compound  space group  system  method  defect formation energy [eV]
Co3PdSi4  No. 146  neutral Pd-on-Si antisite (Pd_Si) (next to 6 Co, 1 Pd and 6 Si), 32-atom cell, from the pure elements  SevenNet-0 (machine-learned potential)  0.71